D022 Al3Ti [I4/mmm], single-crystalline D0_22 phase, (001) top surface, I ∥ [100], specularity parameter p = 0 at all surfaces / r²SCAN + a Boltzmann size-effect model (remark: not checked against measurements; its bulk resistivity comes from a calculation that missed its lab check) / square-wire resistivity at 295 K (5 nm wide) 41.0 μΩ cm / square-wire resistivity at 295 K (10 nm wide) 25.3 μΩ cm / square-wire resistivity at 295 K (20 nm wide) 17.0 μΩ cm
H at the Rh/TaN coincidence phase boundary, (111) plane of Rh against the N-terminated (0001) plane of WC-type TaN, one impurity atom per 1.00 nm², near-coincidence match of 16:13 surface cells, in-plane rotation 13.9°, misfit accommodated by straining TaN 1.5% and 1.5% / GGA-PBEsol (remark: the same calculation in r2SCAN missed its lab check; an idealized interface, with no sites tried inside the TaN; the fracture surfaces are metastable) / Rice-Wang change in the work of separation per solute atom (negative if embrittling) (solute on the Rh fracture surface) -0.82 eV
amorphous In-Ga oxide (In:Ga = 1:5), O atom (bonded to 1 In and 2 Ga; 3.08 Å from the defect) at an O vacancy (charge 0; the missing O was bonded to 4 Ga; nearest metals Ga at 1.3 Å, Ga at 1.6 Å, Ga at 2.3 Å, Ga at 2.3 Å and Ga at 3.4 Å) / LAK on r²SCAN geometries (remark: such values missed their lab check; a learned potential made the glass) / quadrupole coupling C_Q of ¹⁷O 2.40 MHz
h-BN [P63/mmc], vacancy-hydrogen pair (V(N)–H(i)), at the measured lattice, charge -1, spin 1/2, about Cs symmetry, nucleus: B with 3 N at 1.42 to 1.46 Å, 2.62 Å from the atom with the most spin, mean of 2 alike / HSE / quadrupole coupling eQVzz/h of ¹¹B 3.60 MHz / field-gradient asymmetry η 0.16 / net spin on the atom (in its Voronoi cell) 0.018 electrons / net s spin on the atom (in its PAW sphere) 0.001 electrons / net p spin on the atom (in its PAW sphere) 0.010 electrons